Calculated properties

Q: What does DFT-PBE give for the (11-20) surface of CdAs2O6 (P-31m) (4.9 Å film)?
A: The electron affinity is 5.11 eV.

Q: What does DFT-PBEsol give for the (10-10) surface of CsInI2 (P-3m1) (4.5 Å film)?
A: The electron affinity is 2.83 eV.

Task: estimate the DFT-PBE result for the (110) facet of zircon-type HfO4Si (7.0 Å thick layer).
Answer: electron affinity 3.62 eV

Q: What does DFT-PBEsol give for a (100)-oriented film of AuRbS (thickness ≈ 10 Å, Tl substituted for the outermost Au)?
A: The electron affinity is 4.46 eV.

Task: estimate the DFT-PBEsol result for the (11-20) facet of Pb3S2Se (P-3m1, #164) (8.4 Å thick layer).
Answer: electron affinity 3.46 eV

Task: estimate the HSE06@PBE result for the (010) facet of AlAsGaSb (Cm, #8) (10.5 Å thick layer).
Answer: electron affinity 3.82 eV

Q: What does HSE06@PBE give for a 2D slab of InTe (R3m, #160) (number of layers: 1)?
A: The electron affinity is 3.58 eV.

Q: What does DFT-PBEsol give for the (11-20) facet of LaO3Y (P3m1, #156) (5.7 Å thick layer)?
A: The electron affinity is 1.36 eV.

Q: What does HSEsol give for a (010)-oriented film of InN3ScY (~7 Å thick, indexed on the ordered crystal's axes)?
A: The electron affinity is 2.31 eV.

Task: estimate the DFT (LDA) result for a sheet of As2Se3 (C2/m) (1 layer).
Answer: electron affinity 4.67 eV

Q: What does PBE+D3(BJ) give for the (11-20) facet of AlGaO3 (R-3, #148) (7.4 Å thick layer)?
A: The electron affinity is 4.97 eV.

Q: What does DFT-PBEsol give for the (100) facet of CuKS2 (Cmcm, #63) (8.1 Å thick layer)?
A: The electron affinity is 4.41 eV.

Task: estimate the DFT-PBEsol result for the (111) facet of cubic Ag2O (Pn-3m, #224) (8.2 Å thick layer).
Answer: electron affinity 4.58 eV

Task: estimate the DFT (LDA) result for the (001) facet of bridgmanite (MgO3Si) (4.7 Å thick layer).
Answer: electron affinity 2.90 eV

Q: What does DFT-PBEsol give for the (11-20) facet of LuNaS2 (R-3m, #166) (3.9 Å thick layer)?
A: The electron affinity is 2.74 eV.

Q: What does PBE+U give for the (11-20) facet of AsLi2PZn2 (R3m, #160) (8.3 Å thick layer)?
A: The electron affinity is 2.88 eV.